Simulation summary

With PET-OMat-S (machine-learned potential), we obtain for ScAl2B5N8 [Cm] (remark: doubtful: the cell and its end members may not have kept one structure) an energy of mixing from Al3B5N8 and Sc3B5N8 in the Cm structure of 133.5 meV/atom.